With rev-vdW-DF2 with spin-orbit coupling, we obtain for a 6-layer stack of MoS2 in AbA BcB CaC BcB CaC BcB stacking (sites lettered from the bottom, anions in capitals) (remark: not checked against measurements) a wavefunction weight on layer 5 from the bottom at the conduction band edge Ec of 11 % and a wavefunction weight on layer 6 from the bottom at the conduction band edge Ec of 4 %.